Computed values

At the DFT (PBEsol) level, Au2Nb [P6/mmm, hexagonal] shows a density of states within about 0.2 eV of the Fermi energy of 0.330 states/eV per atom, an average Fermi velocity of 5.867 10⁵ m/s, a modulus of rigidity (Hill average) of 73.96 GPa, a Hill Young's modulus EH of 198.2 GPa, a C11 of 338.6 GPa and a C12 of 180.6 GPa.

According to PET-MAD-S 1.6 (machine-learned potential), SnZnTi6 [P4/mmm, tetragonal] has a ΔHf of -0.20 eV atom⁻¹.

According to DFT-LDA, Ag3O2 [R-3m] (remark: doubtful: it includes the strain energy of another functional's geometry) has a ΔHf of -0.11 eV atom⁻¹.

According to DFT (PBEsol), TlSrO6Br [P312, trigonal] (remark: doubtful) has an average electronic part of the relative permittivity of 4.366 and a directionally averaged long-wavelength refractive index of 2.090.

According to mBJ, HfScNO2 [I212121, orthorhombic] (-1% equibiaxial strain in (001)) has a directionally averaged hole effective mass (harmonic mean) of 1.070 mₑ.

According to r2SCAN meta-GGA, ZnIrCrTi [F-43m, cubic] (up-up-down-down spin configuration) has a largest single-site spin moment (m_max) of 2.758 μB and a ΔE relative to the FM-initialised state of 232.1 meV per Cr atom.

According to EAM (force field), Au3Ni5 [Cmmm, orthorhombic] has a volume per atom of 13.3 A^3/atom.

According to r2SCAN meta-GGA, SnGaFeZr6 [P-6, hexagonal] (-1% equibiaxial strain in (0001)) has a density of states within about 0.2 eV of the Fermi energy of 1.082 states/eV per atom, a strain energy Es of 2.554 meV atom⁻¹ and an average in-plane normal stress (+ tensile, − compressive) of -1.814 GPa.

According to MS0, ZnSn2BeTe4 [C2/m, monoclinic] (remark: doubtful: it includes the strain energy of another functional's geometry) has a ΔHf of -0.10 eV atom⁻¹.

According to HSE06 hybrid DFT, ordered AgCd0.5Zn1.5GaS4 [P1, triclinic] (at 2 GPa) has a calculated smallest valence-to-conduction band gap at the same k-point of 2.761 eV.

At the DFT (PBEsol) level, Zr3SnPb2O9 [P4/mmm, tetragonal] (cell parameters taken from Pb2SnTi3O9) shows a directionally averaged hole effective mass (harmonic mean) of 0.373 mₑ.

According to DFT (PBEsol), Ag5HCl4 [I4/mmm, tetragonal] (remark: doubtful: it relaxed to a cell whose proportions differ from the given one's by over 8%) has a calculated smallest valence-to-conduction band gap at the same k-point of 1.251 eV.

According to DFT (PBEsol), MgSnO2 [P21/m, monoclinic] has a ΔHf of -1.89 eV atom⁻¹.

According to r2SCAN+D3(BJ), 4Hb-TaS2 has a density of states within about 0.4 eV of the Fermi energy of 0.504 states/eV per atom.

At the DFT (PBEsol) level, Sr2BiSbO2Te3 [Cm] shows a volume per atom of 27.0 A^3/atom.

According to r2SCAN+D3(BJ), ordered Hf0.75Zr0.25S2 [R-3m, rhombohedral] has a directionally averaged hole effective mass (harmonic mean) of 0.774 mₑ.